Simulation summary

CaMnC (space group #129)
functional: r2SCAN meta-GGA
maximum on-site magnetic moment: 1.88 μB
Js: 0.00 T
Fermi-level spin polarization magnitude: 0.0 %
energy advantage of parallel spin alignment over the best alternative arrangement: -12.3 meV per magnetic atom

VPdAs (space group #129)
functional: r2SCAN meta-GGA
maximum on-site magnetic moment: 1.85 μB
Js: 0.50 T
Fermi-level spin polarization magnitude: 89 %
energy advantage of parallel spin alignment over the best alternative arrangement: 21 meV per magnetic atom